DFT results

We ran r2SCAN+rVV10 on SbClOF₈ (space group Pna2₁) and found that its bulk modulus is 16 GPa.